DFT results

elementary step Ru(CO)$_{4}$* ⟶ Ru(CO)$_{3}$* + CO* on RuAl(100) (Al termination) precovered with 5.6 CH$_{3}$/nm², supercell area of 1.07 nm² by optB88-vdW//rev-vdW-DF2 (remark: the same calculation in rev-vdW-DF2 missed its lab check on clean surfaces' barriers; the layer rearranges into a higher form than its reference, and a lower one may exist) => activation energy from the adsorbed reactant 0.13 eV, apparent activation energy relative to the gas-phase reactant -1.59 eV, transition-state energy relative to that on the clean surface, both referenced to the gas phase 1.48 eV
alpha-gallium mononitride, pair made of Li replacing Ga and Si replacing Ga (LiGa–SiGa), charge 0, spin 1/2, about Cs symmetry, nucleus: Ga with 4 N at 1.93 to 1.95 Å, 1.94 Å from the atom with the most spin by PBEsol on HSE06 geometries => C$_{Q}$(⁶⁹Ga) 11.5 MHz, spin density integrated over the atom's Voronoi cell 0.000 electrons
amorphous oxide of In and Zn in the atomic ratio 1:1, O atom (bonded to 2 In and 2 Zn; 3.95 Å from the defect) at an O vacancy (charge +2; the missing O was bonded to 3 In and 1 Zn; nearest metals In at 2.0 Å, Zn at 2.2 Å, In at 2.4 Å, In at 2.5 Å and In at 3.5 Å) by LAK on r2SCAN geometries (remark: such values missed their lab check; a learned potential made the glass) => nuclear quadrupole coupling constant C_Q of ¹⁷O 3.17 MHz
amorphous oxide of In and Ga in the atomic ratio 1:2, Ga atom (bonded to 4 O; 3.57 Å from the defect) at an O vacancy holding one H (charge -1; as H on metal; the missing O was bonded to 2 In and 2 Ga; nearest metals In at 1.8 Å, Ga at 2.0 Å, In at 2.1 Å, Ga at 2.5 Å and Ga at 3.7 Å) by HSE06 on r2SCAN geometries (remark: such values missed their lab check; a learned potential made the glass; metals trap two of the electrons, and in HSE06 such forms are almost never as stable as charge +1) => C_Q (e²qQ/h) of ⁷¹Ga -16.2 MHz
(0001) face of wurtzite-structure ZnO after hydroxylation, carrying 5.6 OH bridges per nm², C atom (in CH4GaO; bonded to 3 H and Ga) of the adsorbed product of the step O-GaMe2* + H2O → O-GaMe(OH)* + CH4 (earlier: GaMe3 binds at O-H and loses Me as CH4), adsorbed at a surface density of 0.92 × 10¹⁴ per cm² by r2SCAN ΔSCF on r2SCAN+rVV10 geometries (remark: not checked against measurements; the slab has an unscreened polarization field; the product may have lower forms) => ΔBE(C 1s) vs. C bonded to 3 H and Ga in GaMe3(g) -2.04 eV, initial-state contribution to the C 1s core-level shift relative to C bonded to 3 H and Ga in gaseous GaMe3 -1.02 eV, final-state (screening) contribution to the C 1s core-level shift relative to C bonded to 3 H and Ga in gaseous GaMe3 -1.02 eV
rhodium monosilicide (No. 62), Mg diffusion via vacancies, at a Si lattice site with a paired Si vacancy, cell axes ordered b < a < c by RPBE on r2SCAN geometries (remark: the same calculation in r2SCAN missed its lab check) => activation energy for diffusion with a frozen-in vacancy concentration 0.72 eV
3C-carborundum (No. 216), Pt replacing Si (PtSi), 3C polytype, charge 0, spin 1, about Cs symmetry, nucleus: C with 4 Si at 1.88 to 1.89 Å, 4.78 Å from the atom with the most spin, mean of 4 alike by DD-PBE0 on HSE06 geometries (remark: the ground state is unsure) => ¹³C Fermi contact term a 10.2 MHz, dipolar part of the ¹³C hyperfine interaction, (A∥ − A$_{iso}$)/2 1.48 MHz, spin density integrated over the atom's Voronoi cell 0.028 electrons
HI* dissociation into H* and I* on C$_{2}$H$_{5}$-covered Ru(0001) (C$_{2}$H$_{5}$ coverage 5.9 nm⁻²), supercell area of 1.02 nm² by RPBE//rev-vdW-DF2 (remark: not checked against measurements) => Δ$_{r}$E for separately adsorbed species -1.52 eV